crystal	system	method	remark	result
rock salt ZnO with S on 4.17% of the anion sites	Zn48O46S2 periodic cell, no epitaxial constraint, relaxed lattice	r²SCAN+rVV10	-	volume/cation 19.78 Å3
Hf0.5Zr0.5O2 (polar orthorhombic Pca2₁) doped with Mg on 6.25% of the cation sublattice and charge-balanced by vacancies on 3.12% of O sites	(111) thin film, in-plane biaxial strain +2%, one Hf15Zr15Mg2O62 quasirandom supercell, homogeneous ferroelectric switching along the Pbcm path in which O²⁻ penetrates the cation planes	r²SCAN+rVV10	-	volume per cation at the transition state 33.78 Å3; calculated band-gap energy (at the transition state) 3.59 eV
ZrO2 (polar orthorhombic, No. 29) doped with Ca and Nb on 3.12% and 6.25% of the cation sites respectively	cell relaxed to zero stress, single Zr29Nb2CaO64 SQS, all units switched together through Pbcm, oxygen penetrating the cation planes	r²SCAN+rVV10	-	volume per cation at the transition state 33.07 Å3; calculated band-gap energy (at the transition state) 3.70 eV
Hf0.5Zr0.5O2 (polar orthorhombic, No. 29) doped with Y and W on 12.5% and 6.25% of the cation sites respectively	cell relaxed to zero stress, single Hf13Zr13Y4W2O64 SQS, all units switched together through Pbcm, oxygen penetrating the cation planes	r²SCAN+rVV10	-	volume per cation at the transition state 33.19 Å3; calculated band-gap energy (at the transition state) 2.55 eV
Hf0.5Zr0.5O2 (polar orthorhombic Pca2₁) doped with Ho on 18.8% of the cation sublattice and charge-balanced by vacancies on 4.69% of O sites	fully relaxed Hf13Zr13Ho6O61 supercell, one special quasi-random structure	r²SCAN+rVV10	the polar phase is strongly distorted; a more distorted form of the stress-free polar phase is lower	volume/cation 34.42 Å3; mean displacement of the anions along the polar axis from the cubic fluorite positions 0.185 angstrom
t-phase HfO2 (space group P42/nmc) with 12.5 cation% Y and 6.25 cation% W	fully relaxed Hf26Y4W2O64 supercell, one special quasi-random structure	r²SCAN+rVV10	the tetragonal cell is distorted, and is tetragonal only on average	volume/cation 33.70 Å3
rs-Al0.75Sc0.25N doped with 4.17 cation% Hf and 4.17 anion% C	fully relaxed Al34Sc12Hf2C2N46 supercell, one special quasi-random structure	r²SCAN+rVV10	-	volume/cation 18.62 Å3
HfO2 (polar orthorhombic Pca2₁) doped with Ca on 6.25% of the cation sublattice and charge-balanced by vacancies on 3.12% of O sites	in-plane lattice fixed to the polar phase's (111) plane at +2% biaxial strain, most stable orientation of this phase, one Hf30Ca2O62 special quasirandom structure	r²SCAN+rVV10	-	volume/cation 34.17 Å3; mean in-plane stress (tensile positive) 6.2 GPa
wurtzite ZnO with 25% Be on the cation sublattice	-3% biaxially strained (0001) film, disorder represented by a single Zn36Be12O48 SQS, concerted polarization flip through the flat-layered hexagonal structure	r²SCAN+rVV10	the band's highest image may be no saddle	volume per cation at the transition state 21.84 Å3; ratio of lattice constants c/a at the transition state 1.876; calculated band-gap energy (at the transition state) 1.94 eV
Ca and Sn co-doped wurtzite AlN (8.33% and 8.33% of cation sites, respectively)	zero external stress, single Al40Ca4Sn4N48 SQS cell, lowest-lying free (unconstrained) switching path found, 48-f.u. cell	r²SCAN+rVV10	-	volume per cation at the transition state 22.78 Å3; ratio of lattice constants c/a at the transition state 1.597; calculated band-gap energy (at the transition state) 2.51 eV
ZrO2 (polar orthorhombic Pca2₁) doped with Zn on 3.12% of the cation sublattice and charge-balanced by vacancies on 1.56% of O sites	ε = -2% (biaxial), (001) film, Zr31ZnO63 SQS supercell, uniform P reversal, spacer and polar layers trading places	r²SCAN+rVV10	-	volume per cation at the transition state 33.01 Å3; calculated band-gap energy (at the transition state) 4.06 eV
oxygen-deficient ferroelectric o-phase Hf0.5Zr0.5O2 (Pca2_1), uncompensated, O-site vacancy fraction 1.56%	(001)-oriented film at 0% biaxial strain, single Hf16Zr16O63 special quasirandom structure, lowest unconstrained polarization-switching path found for 32 formula units	r²SCAN+rVV10	-	volume per cation at the transition state 33.43 Å3; calculated band-gap energy (at the transition state) 1.86 eV